When neutral V_S (next to 2 Mo and 1 Ta) in Ta₂WMoS₈ (Pmm2, orthorhombic) (24-atom cell, μ_i = μ_i(pure element)) is calculated with MACE-MPA-0 (machine-learned potential) (remark: doubtful: it includes the strain energy of another functional's geometry), the energy of formation is 2.26 eV.

We ran PET-OMAD-S+D3(BJ) (machine-learned potential) on ordered Sc₀.₅In₀.₅N (R-3m, rhombohedral) and found that its mean atomic volume is 11.6 Å3/atom.

We ran PBE on Ti₃Co₃GeSi₂ (P-62m, hexagonal) and found that its mean atomic volume is 13.3 Å3/atom.

We ran PBEsol on neutral Nᵢ in rock-salt HfN (simulation box of 32 atoms) and found that its maximum atomic displacement in the host lattice is 0.316 Å.

We ran PBE on ScTaAlGaSi₂ (C2, monoclinic) and found that its mean atomic volume is 16.6 Å3/atom.

When W₂B (I4/mcm, tetragonal) (ε_biaxial = -2%, strain plane (001)) is calculated with rSCAN, the DOS near E_F (about ±0.4 eV) is 0.511 states/eV per atom.

When LiNbO3-type MgSiO₃(11-20) surface (slab thickness = 9.7 Å) is calculated with r2SCAN, the calculated smallest direct gap is 4.351 eV. As measured, bulk MgSiO3 (enstatite, Pbca) has a band gap of 8.8 eV (300 K, normal-incidence specular reflectance).

We ran r2SCAN+rVV10 on H substituting for O (next to 1 Ru and 1 Ti) in Ba2TiRuO6 (P4/mmm) (16.7% H) and found that its DOS near E_F (about ±0.4 eV) is 0.184 states/eV per atom, its spin polarization P close to the Fermi level is -44.34 %, its net magnetic moment of the simulation cell (spin only) is 1.026 μ_B and its largest single-site spin moment (m_max) is 0.752 μ_B.

When ordered Na₀.₅Li₀.₅Ga₄(010) surface (C2/m, monoclinic) (slab thickness = 6.3 Å) is calculated with r2SCAN+D3(BJ)-ATM (remark: doubtful: it includes the strain energy of another functional's geometry), the specific surface energy is 0.83 J/m2.

When Ni_Al in VMn₂Al (Fm-3m, cubic) (12.5% Ni-doped) is calculated with r2SCAN (remark: doubtful), the DOS near E_F (about ±0.4 eV) is 0.430 states/eV per atom, the spin polarization P close to the Fermi level is 20.98 %, the net magnetic moment of the simulation cell (spin only) is 34.16 μ_B and the largest single-site spin moment (m_max) is 3.365 μ_B.

When β-AlCo is calculated with RPBE, the mean atomic volume is 11.9 Å3/atom.

When TiNb₂N₃(010) surface (Cmcm, orthorhombic) (slab thickness = 7.6 Å) is calculated with PBEsol, the workfunction is 3.80 eV.